Rh2InSb (space group Fm-3m, cubic) by r²SCAN → magnetic moment 0.00 μ_B/atom
Pd5Tl3 (space group Pmma) by revTPSS → magnetic moment 0.00 μ_B/atom
Na2SiH6 (space group P42/mnm, tetragonal) by r²SCAN → magnetic moment 0.00 μ_B/atom
Rb2La2Ti3O10 (space group P21/c, monoclinic) by r²SCAN → magnetic moment 0.00 μ_B/atom
Ba23PbMo8O48 (space group P-1, triclinic) by r²SCANh → magnetic moment 0.00 μ_B/atom
AgCu2O4 (space group P21) by r²SCAN → magnetic moment 0.00 μ_B/atom
MnPd2Zn (space group I4/mmm) by r²SCAN → magnetic moment 0.00 μ_B/atom
Dy2O2(O2) (space group C2/m, monoclinic) by r²SCAN (remark: 4f moments left out) → magnetic moment 0.00 μ_B/atom
NdCoSi2 (space group Cmcm, orthorhombic) by r²SCAN (remark: 4f moments left out) → magnetic moment 0.00 μ_B/atom
Sc2Ga4O9 (space group P63cm, hexagonal) by r²SCAN → magnetic moment 0.00 μ_B/atom
Mg31Pd2Zr15O64 (space group P1) by r²SCAN → magnetic moment 0.00 μ_B/atom
CsPbF3 (space group Cmcm, orthorhombic) by HSE → magnetic moment 0.00 μ_B/atom
CeNb2C3 (space group C2/m, monoclinic) by r²SCAN → magnetic moment 0.00 μ_B/atom
Y3O3ClF2 (space group P-3m1, trigonal) by r²SCAN+rVV10 → magnetic moment 0.00 μ_B/atom
LiDyS2 (space group R-3m, rhombohedral) by HSE (remark: 4f moments left out) → magnetic moment 0.00 μ_B/atom
B4As3P (space group Pmn21, orthorhombic) by r²SCAN → magnetic moment 0.00 μ_B/atom
B3 ZnO by HSE → magnetic moment 0.00 μ_B/atom [expt.: ZnO (P63mc): saturation moment per atom 0.0045 μB (298 K, defect-induced magnetism, 480 nm thick film, maximum versus thickness; bulk is diamagnetic, SQUID magnetometry)]
Na5SiO3N (space group P21/m, monoclinic) by r²SCAN → magnetic moment 0.00 μ_B/atom
Mg2RhAl (space group P63/mmc) by r²SCAN → magnetic moment 0.00 μ_B/atom
Ti4N3 (space group C2/m, monoclinic) by r²SCAN → magnetic moment 0.00 μ_B/atom
Rb4SrZr8W52Bi8 (space group P4/mmm, tetragonal) by GGA-PBEsol → magnetic moment 0.00 μ_B/atom
W3SeS5 (space group Cc, monoclinic) by r²SCAN+rVV10 → magnetic moment 0.00 μ_B/atom
ZnAl2SiN4 (space group Pc) by r²SCAN → magnetic moment 0.00 μ_B/atom
GaTi3O8 (space group Immm) by r²SCAN → magnetic moment 0.00 μ_B/atom